Relaxed structures from a DFT study of CH3CCH adsorbed on Al/Ru-terminated RuAl(110)

They can include metastable forms and reference structures, such as a clean host or a free molecule. Learned potentials proposed many of the starting structures, and made any amorphous part.

A slab (Al32C3H4Ru32), relaxed in rev-vdW-DF2 with the first 32 atoms held:
71
Lattice="10.3674 0 0 -3.4558 9.7744 0 0 0 22.5" pbc="T T F"
Ru 0.864 1.222 6
Al 3.456 1.222 6
Ru 6.048 1.222 6
Al 8.639 1.222 6
Al 0 3.665 6
Ru 2.592 3.665 6
Al 5.184 3.665 6
Ru 7.776 3.665 6
Ru -0.864 6.109 6
Al 1.728 6.109 6
Ru 4.32 6.109 6
Al 6.912 6.109 6
Al -1.728 8.553 6
Ru 0.864 8.553 6
Al 3.456 8.553 6
Ru 6.048 8.553 6
Al 0 0 8.116
Ru 2.592 0 8.116
Al 5.184 0 8.116
Ru 7.776 0 8.116
Ru -0.864 2.444 8.116
Al 1.728 2.444 8.116
Ru 4.32 2.444 8.116
Al 6.912 2.444 8.116
Al -1.728 4.887 8.116
Ru 0.864 4.887 8.116
Al 3.456 4.887 8.116
Ru 6.048 4.887 8.116
Ru -2.592 7.331 8.116
Al 0 7.331 8.116
Ru 2.592 7.331 8.116
Al 5.184 7.331 8.116
Ru 0.868 1.222 10.211
Al 3.46 1.229 10.175
Ru 6.046 1.227 10.223
Al 8.65 1.214 10.191
Al 0 3.666 10.221
Ru 2.597 3.667 10.223
Al 5.183 3.665 10.246
Ru 7.77 3.665 10.222
Ru -0.869 6.11 10.21
Al 1.715 6.118 10.191
Ru 4.32 6.103 10.224
Al 6.907 6.104 10.175
Ru 6.048 8.549 10.211
Al -1.729 8.553 10.233
Ru 0.861 8.557 10.21
Al 3.455 8.553 10.221
Ru 7.849 0.011 12.299
Ru 2.668 0.105 12.293
Al 6.953 2.416 12.281
Ru 9.518 2.371 12.298
Al -1.682 4.815 12.35
Al 3.405 4.923 12.284
Ru 0.849 4.959 12.298
Ru 7.703 7.224 12.293
Ru 2.52 7.321 12.298
Al 1.812 9.756 12.349
Ru 4.308 2.411 12.434
Al 1.689 2.517 12.351
Ru 6.075 4.91 12.433
Al 5.102 7.344 12.351
Al -0.097 7.399 12.351
Al -3.357 9.705 12.351
C 5.75 3.267 13.829
C 4.609 4.074 13.774
H 4.108 4.43 14.685
H 7.285 2.199 14.98
C 6.386 2.817 15.132
H 5.66 2.223 15.71
H 6.677 3.698 15.726

A slab (Al32C3H4Ru32), relaxed in rev-vdW-DF2 with the first 32 atoms held:
71
Lattice="10.3674 0 0 -3.4558 9.7744 0 0 0 22.5" pbc="T T F"
Ru 0.864 1.222 6
Al 3.456 1.222 6
Ru 6.048 1.222 6
Al 8.639 1.222 6
Al 0 3.665 6
Ru 2.592 3.665 6
Al 5.184 3.665 6
Ru 7.776 3.665 6
Ru -0.864 6.109 6
Al 1.728 6.109 6
Ru 4.32 6.109 6
Al 6.912 6.109 6
Al -1.728 8.553 6
Ru 0.864 8.553 6
Al 3.456 8.553 6
Ru 6.048 8.553 6
Al 0 0 8.116
Ru 2.592 0 8.116
Al 5.184 0 8.116
Ru 7.776 0 8.116
Ru -0.864 2.444 8.116
Al 1.728 2.444 8.116
Ru 4.32 2.444 8.116
Al 6.912 2.444 8.116
Al -1.728 4.887 8.116
Ru 0.864 4.887 8.116
Al 3.456 4.887 8.116
Ru 6.048 4.887 8.116
Ru -2.592 7.331 8.116
Al 0 7.331 8.116
Ru 2.592 7.331 8.116
Al 5.184 7.331 8.116
Ru 0.865 1.226 10.216
Al 3.474 1.227 10.217
Ru 6.069 1.206 10.203
Al 8.649 1.218 10.206
Al 5.184 3.646 10.217
Al 0.004 3.688 10.222
Ru 7.777 3.664 10.196
Ru -0.889 6.127 10.204
Al 1.708 6.098 10.222
Ru 4.316 6.108 10.216
Al 6.898 6.107 10.207
Al 3.463 8.544 10.206
Al -1.731 8.566 10.207
Ru 0.866 8.551 10.197
Ru 6.049 8.551 10.21
Ru 2.592 3.664 10.265
Al 5.178 0.012 12.303
Al 6.897 2.446 12.302
Ru 9.475 2.423 12.287
Al -1.724 4.88 12.3
Ru 6.071 4.901 12.291
Ru -2.592 7.331 12.3
Al 0.01 7.328 12.3
Ru 2.602 7.364 12.288
Ru -0.869 9.747 12.291
Ru 4.323 9.772 12.306
Al 1.693 2.401 12.388
Ru 4.301 2.455 12.36
Ru 0.878 4.877 12.378
Al 3.484 4.934 12.384
Al 5.187 7.332 12.351
Al -3.455 9.771 12.35
C 3.156 3.268 13.853
C 2.006 4.083 13.887
H 3.581 2.965 14.829
H 0.509 5.144 15.072
C 1.402 4.512 15.206
H 1.102 3.627 15.793
H 2.137 5.093 15.788
